DFT results

When FeCo$_2$PtN (iron cobalt platinum nitride) [P4/mmm] (P = 12 GPa) is calculated with HSE06, the net spin moment is 1.38 μ_B/atom.